DFT results

Sn3 supported on H-capped Si(111), with a single H atom per top-layer Si atom, lowest form found, unreacted with the surface
functional: PBEsol
remark: the same calculation in r2SCAN+rVV10 missed its lab check; rests on an intact structure that is metastable against reacting with the surface; the program warned about an electronic state; a cluster changed between flat and heaped in this method
average binding energy per atom of the supported cluster, free-atom reference (positive = bound): 2.32 eV

Mn_3/Ge(100)-p(2×2), clean, asymmetric dimers, lowest form found, including any reaction with the surface
functional: rev-vdW-DF2
remark: the same calculation in r2SCAN+rVV10 missed its lab check; may include a change of the surface itself; an atom lies within the surface; it reacts with the surface, and a lower structure may well be missing
average binding energy per atom of the supported cluster, free-atom reference (positive = bound): 2.99 eV

a 4-atom W cluster on monolayer MoSe2, lowest form found, unreacted with the surface
functional: r2SCAN+rVV10 in VASP
remark: this method missed its lab check; rests on an intact structure that is metastable against reacting with the surface
average binding energy per atom of the supported cluster, free-atom reference (positive = bound): 4.36 eV

a 4-atom Nb cluster on Ru(0001), lowest form found, unreacted with the surface
functional: PBEsol
remark: the same calculation in r2SCAN+rVV10 missed its lab check; the program warned about an electronic state
average binding energy per atom of the supported cluster, free-atom reference (positive = bound): 7.53 eV

In cluster with 4 atoms on a free-standing MoS<sub>2</sub> single layer containing V_S at one in 16 top S sites, lowest form found, unreacted with the surface
functional: rev-vdW-DF2
remark: the same calculation in r2SCAN+rVV10 missed its lab check; the flat form isn't level
average binding energy per atom of the supported cluster, free-atom reference (positive = bound): 2.21 eV

a 6-atom Sn cluster on bare MgO(100), lowest form found, unreacted with the surface
functional: HSE06+D3(BJ)//r2SCAN+rVV10
remark: the same calculation in r2SCAN+rVV10 missed its lab check
average binding energy per atom of the supported cluster, free-atom reference (positive = bound): 2.97 eV
energy to split into supported clusters of 4 and 2 atoms: 1.49 eV

a 6-atom Ni cluster on α-cristobalite SiO2(101) with 4.9 F per nm², lowest form found, unreacted with the surface
functional: rev-vdW-DF2
remark: the same calculation in r2SCAN+rVV10 missed its lab check; rests on an intact structure that is metastable against reacting with the surface; the program warned about an electronic state
average binding energy per atom of the supported cluster, free-atom reference (positive = bound): 2.65 eV

niobium cluster containing 3 atoms, supported on tungsten(110), lowest form found, unreacted with the surface
functional: PBEsol
remark: the same calculation in r2SCAN+rVV10 missed its lab check; the program warned about an electronic state
average binding energy per atom of the supported cluster, free-atom reference (positive = bound): 7.48 eV

a 5-atom Pt cluster on graphene, lowest form found, unreacted with the surface
functional: rev-vdW-DF2
remark: the same calculation in r2SCAN+rVV10 missed its lab check; the program warned about an electronic state
average binding energy per atom of the supported cluster, free-atom reference (positive = bound): 3.52 eV

Pt2 cluster adsorbed on clean GaN(10-10), lowest form found, unreacted with the surface
functional: PBEsol
remark: the same calculation in r2SCAN+rVV10 missed its lab check; the program warned about an electronic state
average binding energy per atom of the supported cluster, free-atom reference (positive = bound): 4.53 eV

Sn_3 cluster on the clean α-Al<sub>2</sub>O<sub>3</sub>(0001) surface, lowest form found, unreacted with the surface
functional: PBEsol
remark: the same calculation in r2SCAN+rVV10 missed its lab check; the program warned about an electronic state
average binding energy per atom of the supported cluster, free-atom reference (positive = bound): 2.98 eV

Ru6 cluster adsorbed on the clean (-111) surface of monoclinic HfO<sub>2</sub>, lowest form found, unreacted with the surface
functional: HSE06+D3(BJ)//r2SCAN+rVV10
remark: the same calculation in r2SCAN+rVV10 missed its lab check
average binding energy per atom of the supported cluster, free-atom reference (positive = bound): 3.63 eV
energy to split into supported clusters of 4 and 2 atoms: 1.85 eV